DFT results

Within r²SCAN+rVV10, single Bi atom on free-standing monolayer 1H-MoS₂ with a V_MoS3 vacancy complex (one Mo and three neighbouring S, cut from the upper face) (as adsorbed, incident from above) is found to have a minimum Bi–S separation of 2.73 Å.